First-principles data

At the HSE06 level, the (100) face of NbAs (niobium arsenide) [I4_1md] (6.9 Å film) shows a work function of 4.74 eV.

At the vdW-DF-C09 level, a (110) film of VPtSi (about 8 Å thick (on the ordered crystal's own axes)) shows a work function of 4.45 eV.

According to WC, the (100) surface of PtPdGeSi [Pmn21] (5.4 Å film) has a work function of 4.61 eV.

At the LDA level, an isolated sheet of PbHgTe2 [P3m1] (2 layers) shows a work function of 5.40 eV.

According to r2SCAN, the (10-10) face of HfN (hafnium nitride) [P6_3/mmc] (5.4 Å film) has a work function of 4.01 eV. In experiments on HfN (Fm-3m), the work function is 3.7 eV.

According to PBE, the (001) face of NbW [P2_1/m] (15.9 Å film) has a work function of 3.70 eV.

At the r2SCAN level, the (100) surface of Au9HgSn2 [C2] (4.4 Å film) shows a work function of 4.71 eV.

According to LDA, a thin (11-20)-oriented layer of Bi (bismuth) (about 12 Å thick, with In for the outermost Bi) has a work function of 3.80 eV.

At the r2SCAN level, the (100) face of ZrSiSe (zirconium silicon selenide) [P4/nmm] (9.0 Å film) shows a work function of 4.58 eV.

According to PBEsol, a thin (10-11)-oriented layer of Ni3S2 (nickel subsulfide) (about 8 Å thick, with V for the outermost Ni) has a work function of 3.45 eV.

According to PBE, a thin (110)-oriented layer of PtNiGeSi (about 7 Å thick ({110} on the underlying tetragonal axes), with Ti for the outermost Ge) has a work function of 4.34 eV.

At the PBE level, the (010) face of WMo2 [Fmmm] (8.9 Å film) shows a work function of 4.72 eV.

According to PBEsol, a thin (100)-oriented layer of Ni2Ag3 (about 8 Å thick, with Au for the outermost Ag) has a work function of 5.06 eV.

According to PBEsol, a neutral Se vacancy defect in a sheet of SnSSe (36-atom cell) has a work function of 4.98 eV.

According to PBE, the (100) face of VCoAg [Imm2] (6.0 Å film) (remark: doubtful) has a work function of 4.22 eV.

At the PBE level, the (010) face of FeSb2 (iron diantimonide) [Pnnm] (9.6 Å film) (remark: doubtful) shows a work function of 4.62 eV.